Ni₃Te₄ (C2/m), constrained to the Sn₃Te₄ lattice by HSE06 hybrid DFT (remark: doubtful) -> density of states within about 0.2 eV of the Fermi energy 0.576 states/eV per atom
W2Ru3Ni (Cm), -1.2% biaxial strain in the (100) plane by DFT (PBEsol) -> density of states within about 0.2 eV of the Fermi energy 1.021 states/eV per atom, ΔE vs. the undeformed cell 4.846 meV atom⁻¹, avg. in-plane stress (+ = tension) -4.758 GPa
HfTaSe₄ (P-3m1), under biaxial strain of +1.5% in the (0001) plane, other dimensions fixed by r2SCAN+D3(BJ) -> density of states within about 0.2 eV of the Fermi energy 0.404 states/eV per atom, ΔE vs. the undeformed cell 4.859 meV atom⁻¹, avg. in-plane stress (+ = tension) 2.280 GPa
NbMn4Mo5 (P4/mmm) by r2SCAN meta-GGA (remark: doubtful) -> density of states within about 0.2 eV of the Fermi energy 0.962 states/eV per atom, spin polarization near the Fermi level 38.78 %, G_H 52.00 GPa, modulus of elasticity (Hill average) 140.2 GPa, elastic constant C11 231.0 GPa, elastic constant C12 132.5 GPa
MnPtPd₂ (P4/mmm) by rMS-RPBEl -> density of states within about 0.2 eV of the Fermi energy 0.898 states/eV per atom, ⟨v_F⟩ 3.764 10⁵ m/s, spin polarization near the Fermi level 2.59 %, largest local spin magnetic moment μ_spin 3.964 μB
ZrRuOsAl (F-43m) by r2SCAN+SOC -> density of states within about 0.2 eV of the Fermi energy 0.797 states/eV per atom
A15 V3Pd (Pm-3n) by r2SCAN+SOC -> density of states within about 0.2 eV of the Fermi energy 1.496 states/eV per atom
Sc₃CoIn (P6₃/mmc), -0.8% [1-100] uniaxial strain by r2SCAN-L -> density of states within about 0.2 eV of the Fermi energy 0.944 states/eV per atom